Calculated properties

indium gallium zirconium bromide (InGaZrBr6) in P-31c
functional: r2SCAN+rVV10
nearest neighbours (Zr–Br): 2.64 Å
nearest neighbours (Ga–Br): 3.01 Å
nearest neighbours (In–Br): 3.21 Å

barium palladium copper phosphide (Ba2Pd6CuP) in R-3m
functional: r2SCAN meta-GGA
nearest neighbours (Pd–P): 2.36 Å
nearest neighbours (Pd–Cu): 2.48 Å
nearest neighbours (Ba–Pd): 3.16 Å

Tl2Mn2CrS6 in C2/m
functional: r2SCAN meta-GGA
nearest neighbours (Mn–S): 2.40 Å
nearest neighbours (Cr–S): 2.42 Å
nearest neighbours (Tl–S): 3.14 Å

Sc2PtIn8 in P4/mmm
functional: r2SCAN meta-GGA
nearest neighbours (Pt–In): 2.76 Å
nearest neighbours (In–In): 3.09 Å
nearest neighbours (Sc–In): 3.15 Å

silver plutonium oxide (AgPuO3) in Pnma
functional: r2SCAN+U
nearest neighbours (Pu–O): 2.08 Å
nearest neighbours (Ag–O): 2.26 Å

Sc6Sb2TeSe3 in C2/m
functional: r2SCAN meta-GGA
nearest neighbours (Sc–Se): 2.70 Å
nearest neighbours (Sc–Sb): 2.89 Å
nearest neighbours (Sc–Te): 2.98 Å

intermetallic Sr3Ga2Al2 in C2/m
functional: r2SCAN meta-GGA
nearest neighbours (Ga–Al): 2.61 Å
nearest neighbours (Sr–Ga): 3.33 Å
nearest neighbours (Sr–Al): 3.35 Å

intermetallic Sc5NbRu6 in Immm
functional: r2SCAN meta-GGA
nearest neighbours (Nb–Ru): 2.69 Å
nearest neighbours (Sc–Ru): 2.73 Å

ordered AuInSe1.5S0.5 in C2
functional: r2SCAN+rVV10
nearest neighbours (Au–S): 2.35 Å
nearest neighbours (Au–Se): 2.44 Å
nearest neighbours (In–Se): 2.55 Å

Ca2Mg3Au2Al in Cm
functional: r2SCAN meta-GGA
nearest neighbours (Au–Al): 2.69 Å
nearest neighbours (Mg–Au): 2.72 Å
nearest neighbours (Ca–Au): 2.98 Å

Sc4GePTe2 in P2/m
functional: r2SCAN meta-GGA
nearest neighbours (Sc–P): 2.68 Å
nearest neighbours (Sc–Ge): 2.69 Å
nearest neighbours (Sc–Te): 2.97 Å

ordered NaHg0.5Cd0.5F3 in P2_1/c
functional: r2SCAN meta-GGA
nearest neighbours (Cd–F): 2.21 Å
nearest neighbours (Hg–F): 2.22 Å
nearest neighbours (Na–F): 2.24 Å

NaZr4S8 in R-3m
functional: r2SCAN+rVV10
nearest neighbours (Zr–S): 2.57 Å
nearest neighbours (Na–S): 2.79 Å

Y2RuGa2 in C2/m
functional: r2SCAN meta-GGA
nearest neighbours (Ru–Ga): 2.48 Å
nearest neighbours (Ga–Ga): 2.59 Å
nearest neighbours (Y–Ga): 2.98 Å
nearest neighbours (Y–Ru): 3.01 Å

C6H22Cl7N4Rh in C2/c
functional: r2SCAN+rVV10
nearest neighbours (N–H): 1.03 Å
nearest neighbours (H–C): 1.09 Å
nearest neighbours (H–Cl): 2.14 Å
nearest neighbours (Rh–Cl): 2.35 Å

intermetallic BaAu5 in P6/mmm
functional: r2SCAN meta-GGA
nearest neighbours (Au–Au): 2.82 Å
nearest neighbours (Ba–Au): 3.37 Å

intermetallic Ni2Pt in C2/m
functional: r2SCAN meta-GGA
nearest neighbours (Ni–Pt): 2.53 Å

hafnium zirconium selenide (Hf2ZrSe6) in C2/m
functional: r2SCAN+rVV10
nearest neighbours (Hf–Se): 2.67 Å
nearest neighbours (Zr–Se): 2.69 Å

potassium calcium niobium oxide (K2CaNb2O7) in I4/mmm
functional: r2SCAN meta-GGA
nearest neighbours (Nb–O): 1.85 Å
nearest neighbours (Ca–O): 2.71 Å
nearest neighbours (K–O): 2.74 Å

francium copper titanium sulfide (FrCu3TiS4) in P2_1/m
functional: r2SCAN meta-GGA
nearest neighbours (Ti–S): 2.22 Å
nearest neighbours (Cu–S): 2.28 Å
nearest neighbours (Fr–S): 3.66 Å

scandium nickel iridium silicide (ScNiIrSi3) in I4/mmm
functional: r2SCAN meta-GGA
nearest neighbours (Ni–Si): 2.22 Å
nearest neighbours (Ir–Si): 2.38 Å
nearest neighbours (Sc–Si): 2.97 Å

Ge2TeI2 in R-3m
functional: r2SCAN+rVV10
nearest neighbours (Ge–Te): 2.97 Å
nearest neighbours (Ge–I): 3.01 Å

Na6TeO6 in R-3
functional: r2SCAN meta-GGA
nearest neighbours (Te–O): 1.97 Å
nearest neighbours (Na–O): 2.26 Å

InPaB2O6 in C2/c
functional: r2SCAN meta-GGA
nearest neighbours (B–O): 1.36 Å
nearest neighbours (Pa–O): 2.15 Å
nearest neighbours (In–O): 2.81 Å